First-principles data

When B_i in a supercell of m-ZrO2(010) between TiN(001) electrode slabs with an added 5.5 O per nm² (1.2 Å from the outermost electrode layer at interface 1, areal density 9.2×10¹³ cm⁻²) is calculated with PBEsol (remark: one site in one model; includes a wider rearrangement of the stack; not checked against measurements), the formation energy at the electrode's Fermi level (against α-rhombohedral B) is -1.77 eV.